formula	system	theory	remark	result
bond-breaking step CH3OH* → CH2OH* + H* on chlorine-precovered molybdenum (110), 5.3 Cl nm⁻²	1.12 nm² cell	harmonic transition-state theory on optB88-vdW//rev-vdW-DF2	the same calculation in rev-vdW-DF2 missed its lab check on clean surfaces' barriers; the barrier may be too high, as the path starts above the reactants' lowest state	log10(k_f/s⁻¹) at 200 °C 2.9; log10(k_f/s⁻¹) at 300 °C 4.6; log10(k_f/s⁻¹) at 400 °C 5.8
Si-O bond breaking by HF(aq) plus H3O⁺(aq) in SiGe modeled as a SiH(GeH3)2-OH cluster	3 further explicit waters, etchant at 1 mol/L, its parts already together, an alternative to the lowest path found, direct path with no adduct	r²SCAN-D4/SMD//B3LYP-D4	this method missed its lab check	overall free-energy barrier ΔG‡ (25 °C, largest climb from the reactants or any earlier minimum) 49.8 kJ/mol
clean C54-TiSi2(001)	Cl atom (in CH3AlCl2; bonded to Al, and to Ti of the surface; one of 2 alike) of reacted AlMeCl2 (inserted into a surface bond), coverage 0.64 per nm²	r²SCAN on r²SCAN+rVV10 geometries	the thin slab distorts; the surface is metastable, as it has a lower form; other products may be lower	Bader atomic charge q(Cl) in the electronic ground state -0.80 e; Bader charge of Cl with the core hole (hole charge included) -0.11 e; screening electrons gained by the adsorbate with the core hole (Bader count, which overstates charge transfer) 0.46; difference between the highest and lowest initial-state Cl 2p3/2 shifts of like atoms 0.07 eV
gaseous Ir(acac)2	name: bis(acetylacetonato)iridium	G0W0@ωB97X-D3(BJ)//ωB97X-D3(BJ)	not checked against measurements	binding energy of occupied level 31, counted from the highest, with levels of like energy grouped 23.9 eV; binding energy of occupied level 32, counted from the highest, with levels of like energy grouped 24.6 eV; binding energy of occupied level 33, counted from the highest, with levels of like energy grouped 31.6 eV